Within PET-OMat-S (machine-learned potential), MnAgZnIn (space group P4mm) (-0.75% [110] uniaxial strain) (remark: doubtful: it relaxed to a cell whose proportions differ from the given one's by over 8%) is found to have a wavenumber of the lowest-lying optical phonon at the Brillouin zone centre (negative if imaginary) of 66.55 1/cm.
Within DFT-r2SCAN, MoPt2 (space group Immm) (-1.5% [100] uniaxial strain) is found to have a wavenumber of the lowest-lying optical phonon at the Brillouin zone centre (negative if imaginary) of 108.2 1/cm.
Cu2MgSiSeTe3 (space group Cm) was studied in SevenNet-l3i5 (machine-learned potential), where its wavenumber of the lowest-lying optical phonon at the Brillouin zone centre (negative if imaginary) equals 50.40 1/cm.
MgCdZn2S4 (space group P-42m) (+1% biaxial strain in the (001) plane) was studied in PET-OMAD-S (machine-learned potential), where its wavenumber of the lowest-lying optical phonon at the Brillouin zone centre (negative if imaginary) equals 68.36 1/cm.
Sc2YAl2N5 (space group R-3m) was studied in DFT-r2SCAN, where its wavenumber of the lowest-lying optical phonon at the Brillouin zone centre (negative if imaginary) equals 98.76 1/cm and its κ_lat ⊥ c at room temperature equals 9.011 W/(m K).
Hg2Zn3Se4Te (space group R3m) was studied in DFT-r2SCAN, where its wavenumber of the lowest-lying optical phonon at the Brillouin zone centre (negative if imaginary) equals 16.89 1/cm.
Within PET-OMat-S (machine-learned potential), ScRhPt2 (space group P4/mmm) (+2% uniaxial deformation along [100], cell otherwise fixed) is found to have a wavenumber of the lowest-lying optical phonon at the Brillouin zone centre (negative if imaginary) of 112.9 1/cm.
NaAg3ZrSe4 (space group P-43m) was studied in DFT-r2SCAN, where its wavenumber of the lowest-lying optical phonon at the Brillouin zone centre (negative if imaginary) equals 34.14 1/cm, its average high-frequency dielectric constant equals 5.224, its mean long-wavelength refractive index equals 2.286 and its refractive index difference ne − no equals 0.000.
Au2HgSnSeTe3 (space group Cm) was studied in DFT-PBEsol, where its wavenumber of the lowest-lying optical phonon at the Brillouin zone centre (negative if imaginary) equals 13.96 1/cm.
Within DFT-HSE06, RbHgAuS2 (space group Cmme) is found to have a wavenumber of the lowest-lying optical phonon at the Brillouin zone centre (negative if imaginary) of -25.36 1/cm.
Sc5C3N (space group P6_3mc) (strained +1.5% in shear between [0001] and [1-100]) was studied in DFT-PBEsol (remark: doubtful: differences from other cells or methods may come from unequal k-meshes, smearings or other settings), where its wavenumber of the lowest-lying optical phonon at the Brillouin zone centre (negative if imaginary) equals 35.74 1/cm.
ordered Ta0.5Nb0.5C (space group I4_1/amd) was studied in PET-OMat-S (machine-learned potential), where its wavenumber of the lowest-lying optical phonon at the Brillouin zone centre (negative if imaginary) equals 107.1 1/cm.
Within rev-vdW-DF2, SbSeCl (space group P6_3mc) is found to have a wavenumber of the lowest-lying optical phonon at the Brillouin zone centre (negative if imaginary) of 23.51 1/cm.
Mg2CdPt3Zn2 (space group Immm) was studied in DFT-HSE06, where its wavenumber of the lowest-lying optical phonon at the Brillouin zone centre (negative if imaginary) equals 66.72 1/cm.
Within SG4, CsLi5Bi2 (space group P3m1) is found to have a wavenumber of the lowest-lying optical phonon at the Brillouin zone centre (negative if imaginary) of 23.67 1/cm.
WZrTa2Ge2 (space group I4mm) was studied in DFT-PBEsol, where its wavenumber of the lowest-lying optical phonon at the Brillouin zone centre (negative if imaginary) equals 76.45 1/cm.
CuAu-ordered copper indium disulfide ((110) in-plane biaxial strain of -1.5%) was studied in SevenNet-l3i5+D3(BJ) (machine-learned potential), where its wavenumber of the lowest-lying optical phonon at the Brillouin zone centre (negative if imaginary) equals 55.06 1/cm.
Within DFT-HSE06, SrAgIn2 (space group R3m) is found to have a wavenumber of the lowest-lying optical phonon at the Brillouin zone centre (negative if imaginary) of 53.22 1/cm.
ZnHg3Se4 (space group I-42m) was studied in PET-MAD-S 1.6+D3(BJ) (machine-learned potential), where its wavenumber of the lowest-lying optical phonon at the Brillouin zone centre (negative if imaginary) equals 20.42 1/cm.
Within DFT-r2SCAN, Al2BAs3 (space group I-4m2) ((001) in-plane biaxial strain of -1.5%) is found to have a wavenumber of the lowest-lying optical phonon at the Brillouin zone centre (negative if imaginary) of 92.20 1/cm, an orientation-averaged phonon thermal conductivity at room temperature of 52.11 W/(m K), a κ_lat ⊥ c at room temperature of 58.62 W/(m K) and a direction-averaged lattice contribution to the thermal conductivity at room temperature with every element isotopically pure of 52.55 W/(m K).
InGa3As2Sb2 (space group R3m) ((11-20) biaxial strain, ε∥ = +3%, ε⊥ = 0) was studied in DFT-r2SCAN, where its wavenumber of the lowest-lying optical phonon at the Brillouin zone centre (negative if imaginary) equals 35.60 1/cm.
Sr2OPo (space group P4/nmm) was studied in r2SCAN+D4, where its wavenumber of the lowest-lying optical phonon at the Brillouin zone centre (negative if imaginary) equals 40.68 1/cm, its average high-frequency dielectric constant equals 5.295, its mean long-wavelength refractive index equals 2.301 and its refractive index difference ne − no equals -0.118.
Within SOGGA, MgPt2In (space group P4/mmm) is found to have a wavenumber of the lowest-lying optical phonon at the Brillouin zone centre (negative if imaginary) of 96.14 1/cm.
WMoPtNi (space group Pmmm) was studied in PET-OMat-S (machine-learned potential), where its wavenumber of the lowest-lying optical phonon at the Brillouin zone centre (negative if imaginary) equals 96.01 1/cm.
Within vdW-DF-cx, AlB2-type yttrium disilicide (strained +2.4% in shear between [0001] and [1-100]) is found to have a wavenumber of the lowest-lying optical phonon at the Brillouin zone centre (negative if imaginary) of 126.0 1/cm.
Within DFT-r2SCAN, Ti2ZnGe (space group P4/mmm) is found to have a wavenumber of the lowest-lying optical phonon at the Brillouin zone centre (negative if imaginary) of 158.9 1/cm.
layered lithium niobite (-3% [11-20] uniaxial strain) was studied in DFT-PBEsol, where its wavenumber of the lowest-lying optical phonon at the Brillouin zone centre (negative if imaginary) equals 69.29 1/cm, its average high-frequency dielectric constant equals 8.479 and its mean long-wavelength refractive index equals 2.912.
AcSBr (space group P4/nmm) was studied in PET-MAD-S 1.6 (machine-learned potential), where its wavenumber of the lowest-lying optical phonon at the Brillouin zone centre (negative if imaginary) equals 47.77 1/cm.
Within DFT-r2SCAN, scandium orthotantalate (space group C2/c) ((001) in-plane biaxial strain of -3.6%) is found to have a wavenumber of the lowest-lying optical phonon at the Brillouin zone centre (negative if imaginary) of 124.9 1/cm.
Within PET-MAD-S 1.6 (machine-learned potential), phi-AgIn2 (space group I4/mcm) (-3% biaxial strain in the (001) plane, other dimensions held) is found to have a wavenumber of the lowest-lying optical phonon at the Brillouin zone centre (negative if imaginary) of 38.50 1/cm.
Within DFT-r2SCAN, hexagonal diamond Si (space group P63/mmc) (+1.5% biaxial strain in the (0001) plane, other dimensions held) is found to have a wavenumber of the lowest-lying optical phonon at the Brillouin zone centre (negative if imaginary) of 112.1 1/cm.
CaAg3Ga2 (space group Cmmm) (+2% biaxial strain in the (001) plane) was studied in MACE-MPA-0 (machine-learned potential), where its wavenumber of the lowest-lying optical phonon at the Brillouin zone centre (negative if imaginary) equals 27.88 1/cm.